formula, space group, system, method, remark, result
hexagonal Cu6Ge2S, "P-62m, no. 189", constrained to the Pd6Ge2S lattice, DFT-r2SCAN, -, mean density of states in a window of roughly ±0.2 eV centred on EF 0.343 states/eV per atom
monoclinic K2ScInO4, "P2/m, no. 10", -, DFT-r2SCAN, -, conduction-band effective mass 0.39 mₑ
A15 V3Au, -, -0.8% (110) biaxial strain, DFT-HSE06, -, softest optical mode frequency at q = 0 (negative if unstable) 100.9 cm^-1
MgY3C, Pm-3m, +2% uniaxial strain along [110], SevenNet-0 (machine-learned potential), without LO-TO splitting, maximum zone-center phonon frequency (no LO-TO splitting) 341 cm^-1
monoclinic SiGe3S4, "Cm, no. 8", -, r²SCAN+D3(BJ), -, ΔEf -0.39 eV per atom
Sn5Ge4Si, Imm2, -, GFN1-xTB (tight binding), -, θD from elastic constants 213.3 K
rhombohedral Cd2HgMnS4, "R3m, no. 160", -, TM, not the ground state, net spin moment 0.62 μ_B/atom
tetragonal Mg3Zn2O5, "I4/mmm, no. 139", +1.8% [001]/[100] shear strain, PET-MAD-S 1.6+D3(BJ) (machine-learned potential), -, lattice thermal conductivity (κxx + κyy + κzz)/3 at 300 K 14.53 W m-1 K-1; κph(300 K) perpendicular to the c axis 16.59 W m-1 K-1; lattice thermal conductivity (κxx + κyy + κzz)/3 at 300 K with one isotope per element 14.94 W m-1 K-1